dielectric-dependent range-separated hybrid r2SCAN predicts that the F adatom adsorbed above the outer Se atomic plane of free-standing monolayer Janus 2H-WSSe has a favoured charge state q for E_F in the middle of the gap of -1 e, a highest stable charge state of 1 e and a lower limit of the stable charge-state range of -1 e.

r2SCAN predicts that BeO (P6_3mc) (wurtzite, (10-10)[-12-10] shear, all other stress components relaxed) (remark: on a k-mesh that may miss the band edges) has a calculated bandgap under a shear strain of 17.5% of 7.88 eV, a calculated bandgap under a shear strain of 21% of 7.76 eV, a calculated bandgap under a shear strain of 24.5% of 7.67 eV, a calculated bandgap under a shear strain of 28% of 7.60 eV, a calculated bandgap under a shear strain of 31.5% of 7.56 eV and a calculated bandgap under a shear strain of 35% of 7.54 eV.

harmonic transition-state theory on RPBE//rev-vdW-DF2 gives the reaction Ti(N(CH3)2)4* → Ti(CH3NCH2)(N(CH3)2)3* + H* on Si/Ti-terminated Ti5Si3(0001) (remark: the program warned about an electronic state) a log10(k_1/s⁻¹), forward step, T = 200 °C of 3.5, a log10(k_1/s⁻¹), forward step, T = 300 °C of 5.0, a log10(k_1/s⁻¹), forward step, T = 400 °C of 6.1, a log10 k_b (s⁻¹ per site, unit coverages) at 300 °C of -3.6 and a log10 of the reactive uptake coefficient per gas-surface collision at T = 300 °C of -14.5.

LC-ωPBE-D3(BJ)/SMD//B3LYP-D4 predicts that the aqueous cleavage of the Si-O bond of Si(OH)2-O in the ring Si(OH)2O(SiH2O)4 (a cluster model of SiO2) by HF with HCl (3 further explicit waters, etchant at 1 mol/L, its parts already together, associative path) (remark: this method missed its lab check) has a Gibbs energy change ΔG for forming the prereaction complex from the separated reactants at 25 °C of 16.2 kJ mol⁻¹, a ΔG‡(TS1) vs. separated reactants (Si–F formation + H transfer, 25 °C) of 59.9 kJ mol⁻¹, a free-energy difference at 25 °C (first intermediate, an adduct, minus separated reactants) of 44.4 kJ mol⁻¹, a ΔG of the second intermediate vs. separated reactants (adduct, 25 °C) of 36.1 kJ mol⁻¹, a relative Gibbs energy of TS3 (Si-O scission, 25 °C, separated reactants = 0) of 42.8 kJ mol⁻¹ and a Gibbs free energy of the product complex relative to the separated reactants at 25 °C of 7.4 kJ mol⁻¹.

r2SCAN predicts that an O atom (bonded to 3 In and 1 Ga; 3.36 Å from the defect) at an O vacancy holding two H (charge +2; as one H on metal and a hydroxyl; the missing O was bonded to 1 In and 2 Ga; nearest metals Ga at 1.8 Å, Ga at 2.0 Å, In at 2.6 Å, In at 3.3 Å and In at 3.3 Å) in amorphous In-Ga oxide (In:Ga = 2:1) (remark: such values missed their lab check; a learned potential made the glass; includes a lasting rearrangement of the glass) has an electric quadrupole coupling constant C_Q of the O-17 nucleus of -2.11 MHz and a η_Q of 0.53.

HSE06 gives Y on Si's site in zinc-blende SiGe (F-43m) (an ordered alloy, charge 0, spin 1/2, about Cs symmetry, nucleus: Ge with 4 Si at 2.39 to 2.42 Å, 3.19 Å from the atom with the most spin, mean of 2 alike) (remark: sensitive to the k-mesh; rough, as it's sensitive to the k-mesh; the isotropic part lacks core polarization) a ⁷³Ge principal hyperfine coupling constant of smallest magnitude of -9.64 MHz, a germanium-73 hyperfine tensor eigenvalue with the middle absolute value of -10.2 MHz and a ⁷³Ge principal hyperfine coupling constant (largest in magnitude) of -12.8 MHz.

ωB97M-V/C-PCM//B3LYP-D4 predicts that In-O bond breaking by H2O2(aq), without O-O scission, in In2O3 modeled as an In(OH)F(H2O)-OIn(OH)2(H2O) cluster (extra explicit waters: 3, etchant: 1 M, path: new group binds to the metal first) (remark: this method missed its lab check; the metal has fewer neighbors than in many solids, so may react far more easily than its film; the metal may hold too few waters; ωB97M-V's barriers on metals are below measured ones; forms with a further bridge, which can be much lower, were left out) has a maximum Gibbs energy rise from the reactants or any on- or off-path minimum to a later transition state at 25 °C of 45.4 kJ mol⁻¹ and a decadic logarithm of the Eyring–Polanyi rate per bond in s⁻¹ at 25 °C with etchant at 1 mol dm⁻³ of 4.8.

PBEsol on HSE06 geometries gives In on Hf's site next to interstitial H in monoclinic HfO2 (P21/c) (charge -1, spin 1/2, about C1 symmetry, nucleus: Hf with 7 O at 2.07 to 2.25 Å, 3.2 Å from the atom with the most spin) (remark: hardly checked against measurements for such a metal; this charge is never the stable one; the orbital term is left out, and may be large; the isotropic part lacks core polarization) an A_iso(¹⁷⁷Hf) of -10.2 MHz and a ¹⁷⁷Hf anisotropic hyperfine parameter b (A∥ = a + 2b) of 5.36 MHz.

r2SCAN gives the Si–Mg complex (Si_Ga–Mg_Ga) in GaP (charge 0, Cs symmetry, local vibrational mode: the 3rd highest of 4 found about its light atoms) a ν_harm of 446 cm^-1, an ω_harm (64-site cell, 1 k-point) of 448 cm^-1 and an ω_harm (defect ²⁸Si → ³⁰Si) of 438 cm^-1.

r2SCAN molecular dynamics gives the sulfur recoil atom in WS2 (2H, PKA with 3 W neighbours, 150 atoms, T = 0 K, r2SCAN+rVV10 lattice, direction [-0.18 -0.82 1 0.12], 50° from the closest bond vector, passing 0.8 Å from the W atom 3.9 Å ahead) a greatest distance of the primary recoil atom from its original site for an initial kinetic energy of 6.91 eV of 1.31 Å, a greatest distance of the primary recoil atom from its original site for an initial kinetic energy of 9.95 eV of 1.63 Å, a greatest distance of the primary recoil atom from its original site for an initial kinetic energy of 10.9 eV of 1.93 Å and a greatest distance of the primary recoil atom from its original site for an initial kinetic energy of 11.9 eV of 2.23 Å.

harmonic transition-state theory on rev-vdW-DF2 gives the reaction CCHCHCHCO* → CCHCHCHC* + O* on Rh(100) (remark: this method missed its lab check on barriers) a log10(k_1/s⁻¹), forward step, T = 200 °C of 3.2, a log10(k_1/s⁻¹), forward step, T = 300 °C of 5.0, a log10(k_1/s⁻¹), forward step, T = 400 °C of 6.2 and a log10 k_b (s⁻¹ per site, unit coverages) at 300 °C of 2.9.

r2SCAN gives Ga migration along the Ti-terminated Rh(111)/TiN(111) coincidence interface (16:13 coincidence cell, rotation angle 13.9°, TiN strained by -0.4% and -0.4%) (remark: this method missed its lab check; an idealized interface; metastable, as the host can rebuild around the defect) an E_a along [-101], with any defect formation energy included of 3.07 eV, an E_a along [1-21], with any defect formation energy included of 3.07 eV, a change in diffusion activation energy from bulk to boundary (direction of lowest activation energy) of -0.29 eV and a minimum Q_gb plus segregation energy, relative to lattice diffusion of -0.37 eV.